Computed values

formula & symmetry & theory & atomic volume [A^3/atom] \\
\hline
SrCeO$_2$Br & Cmc2$_1$ & r²SCAN+U & 22.5 \\
Re3Te4Br & P-1 & r²SCAN+rVV10 & 26.5 \\
Mg6ZnGa & I4/mmm & r²SCAN & 20.3 \\
Pu$_4$ZrO$_{10}$ & R-3m & r²SCAN & 12.7 \\